Simulation summary

At the vdW-DF-cx level, ReMoS4 [P-6m2] (using the MoReSe4 cell parameters) shows a calculated band gap of 0.0 eV.
According to TM, BiAlSe [P21/m] has a calculated band gap of 0.6 eV.